First-principles data

compound, space group, case, functional, remark, result, observed
hexagonal InAlO3, P63/mmc, +0.5% biaxial strain parallel to (0001), PET-MAD-S 1.6 (machine-learned potential), -, volume 10.9 Å³ per atom, -
monoclinic CdZnGa4O8, C2/m, -1% biaxial strain parallel to (001), PBE+D3(BJ), -, electron effective mass 0.19 electron masses, -
monoclinic MgPbGe2N4, Cm, -, HSE06@PBE, -, calculated smallest direct gap 2.472 eV, -
cubic titanium dichloride, Fm-3m, -, DFT (PBEsol), -, formation energy -1.25 eV per atom, "TiCl2 (P-3m1): formation enthalpy = -515.47 kJ/mol (single crystal, 298.15 K, reaction calorimetry)"
trigonal hafnium ditelluride, P-3m1, -, DFT (LDA), without LO-TO splitting, highest zone-center phonon 186 cm⁻¹, -
hexagonal H2CdO2, -, -1.6% biaxial strain parallel to (0001), PET-OMAD-S+D3(BJ) (machine-learned potential), -, "energy relative to the unstrained cell 2.133 meV/atom; mean in-plane stress, positive in tension -2.326 GPa", -
tetragonal ordered LiCl0.8Br0.2, I4/mmm, under 16 GPa, DFT (PBEsol), -, volume 13.0 Å³ per atom, -
trigonal Hg4SSeTe2, P3m1, +0.8% [0001] uniaxial strain, PET-OMAD-S (machine-learned potential), -, "energy relative to the unstrained cell 0.389 meV/atom; uniaxial stress, positive in tension 0.490 GPa", -
Bi2TiAlO6, P4/mmm, -, DFT (PBEsol), -, density of states within about 0.2 eV of the Fermi level 0.329 states/eV per atom, -
tetragonal Cu3Ni, I4/mmm, -1% [100] uniaxial strain, PET-MAD-S 1.6 (machine-learned potential), -, volume 11.1 Å³ per atom, -
orthorhombic WVO4, Pmma, FM, RPBE, -, density of states within about 0.4 eV of the Fermi level 0.488 states/eV per atom; spin polarisation near the Fermi level 31.48 %; largest spin moment on one atom 1.380 μB, -
tetragonal ordered Sn0.3Si0.7, I-4m2, +0.75% [001] uniaxial strain, DFT (r2SCAN), -, "density of states within about 0.2 eV of the Fermi level 0.111 states/eV per atom; energy relative to the unstrained cell 0.396 meV/atom; uniaxial stress, positive in tension 0.739 GPa", -
trigonal NbZr2O6, P-3m1, +2.4% biaxial strain parallel to (0001), DFT (r2SCAN), "doubtful: the average over energy may be far from the value at the Fermi level itself, and can even change the other way", density of states within about 0.2 eV of the Fermi level 0.684 states/eV per atom, -
trigonal ordered In0.5Al0.5Sb, P3m1, +2.4% biaxial strain parallel to (0001), SevenNet-0 (machine-learned potential), -, volume 34.1 Å³ per atom, -
monoclinic Pb3Si2C3, Pm, -, PET-MAD-S 1.6 (machine-learned potential), -, lowest optical phonon at the zone centre (negative if imaginary) 37.32 cm⁻¹, -
monoclinic Sn5Si2C3, Cm, cell parameters taken from Ge5Si2C3, DFT (PBEsol), -, mean distance to the nearest neighbour 2.030 Å; mean distance from the Sn site to its first shell of neighbours 2.506 Å, -
cubic yttrium phosphide, Fm-3m, -, CHGNet 0.3.0 (machine-learned potential), -, shear modulus (Hill average) 24.29 GPa; Young's modulus (Hill average) 66.78 GPa; elastic constant C11 148.2 GPa; elastic constant C12 59.06 GPa; elastic constant C44 15.79 GPa; Poisson's ratio (Hill average) 0.375, -
cubic strontium titanate, Pm-3m, cell parameters taken from SrHfO3, DFT (PBEsol), -, mean distance to the nearest neighbour 2.216 Å; mean distance from the Ti site to its 6 nearest neighbours 2.046 Å, -
trigonal Cd6SeSTe4, P3, "uniaxially strained by +2.4% along [1-100], zero transverse strain", DFT (LDA), doubtful: the gap is so narrow that the bands may be inverted, electron effective mass 0.05 electron masses, -
rhombohedral V2CoNiSi8, R3m, -1% biaxial strain parallel to (0001), DFT (PBE), -, lattice constant a 3.614 Å; lattice constant c 44.22 Å; density 4.425 g/cm³; mean distance to the nearest neighbour 2.349 Å; shortest distance from V to its first shell of neighbours 2.489 Å; longest distance from V to its first shell of neighbours 2.705 Å, -
orthorhombic ordered Mg0.2Zn0.8O, Imm2, "uniaxially strained by +2.4% along [010], zero transverse strain", rigid-ion Morse (force field), -, "energy relative to the unstrained cell 4.427 meV/atom; uniaxial stress, positive in tension 4.951 GPa", -
ZrSSe, -, "2D sheet, cell parameters taken from MoSSe", DFT (r2SCAN), -, density of states within about 0.2 eV of the Fermi level 0.308 states/eV per atom, -
trigonal TaWS3Se, P3m1, -, PBE+D3(BJ), -, volume 18.7 Å³ per atom, -
orthorhombic ZrNbZn2, Amm2, -, DFT (r2SCAN), -, formation energy -0.11 eV per atom, -